First-principles data

H interstitial near the o-HfO₂(100)/a-SiO₂ interface (distance to interface 1 = 6.4 Å, in a-SiO₂, CN(O) = 1 at q = +1, CN(Si) = 1 at q = -1) was studied in TASK (remark: one site in one model; a metastable level in HSE06; the H stays a proton, with its electrons on the stack's own atoms; the same calculation in HSE06 missed its lab check), where its CTL (+1/0) relative to the o-HfO₂ VBM equals 3.81 eV. an O vacancy near the interface of orthorhombic HfO2(100) on amorphous Al2O3 (1.3 Å into the amorphous Al2O3 from interface 1, at a site bonded to 3 Al) was studied in r2SCAN (remark: one site in one model; a metastable level in HSE06; includes a wider rearrangement of the stack; not converged with the cell's size; a lower structure may be missing; the same calculation in HSE06 missed its lab check), where its CTL (+2/+1) relative to the o-HfO₂ VBM equals 3.62 eV.